Computed values

With transition-state theory on optB88-vdW//r2SCAN+rVV10, we obtain for the reaction MoF6 → MoF5* + F* on aminated monoclinic HfO2(001) surface with 3.8 NH2 and 3.8 OH groups per nm² (all in bridging sites) (supercell area 1.06 nm², p_gas = 10 Pa) (remark: r2SCAN+rVV10 missed its lab check on sticking probabilities; includes a surface proton's move; other bonds change too; the slab has a lower form) an Arrhenius parameter E_a for the rate constant from the adsorbed state at 250 °C of 0.27 eV, a base-10 logarithm of the unimolecular rate constant from the adsorbed state in s⁻¹ at 250 °C of 10.2 and a log10(forward TOF / s⁻¹) at 250 °C, without the back reaction of 4.2.